Simulation summary

## α-cristobalite SiO2(101) surface with 4.9 single silanol groups per nm², band of the Si-O stretch of OH bonded to Si (mixed with the motion of the slab's own bonds; bend of OH bonded to Si; the higher in wavenumber of 2 such; one mode per cell) at the reacting site before the step O-MoCl4* + H2O → O-MoCl3(OH)* + HCl (earlier: MoCl5 binds at O-H and loses Cl as HCl), cell area 1.6 nm²
GGA-PBEsol results
remark: not checked against measurements
out-of-plane IR intensity per cell: 9.0 km/mol